DFT results

VWSi₂ (No. 26), with the lattice vectors of WTiSi₂ / PBE / magnetic moment 0.18 μ_B/atom